First-principles data

optB88-vdW//rev-vdW-DF2 run on Al(CH3)Cl/Mo(111) adsorption system (remark: the same calculation in rev-vdW-DF2 missed its lab check; some starts fell apart, so it may be short-lived) finished: formation energy relative to Al(s), CH4(g), HCl(g) and H2(g) = -3.15 eV
PBE0-D3(BJ)//ωB97X-D3(BJ) run on product complex of the gas-phase protolysis Pt(MeCp)(CH3)3 + N2H4 → Pt(NH2NH)(CH3)3 + MeCpH, singlet; MeCpH: 1-methylcyclopentadiene (remark: not checked against measurements) finished: enthalpy relative to the separated reactants at 298 K = 60.4 kJ mol⁻¹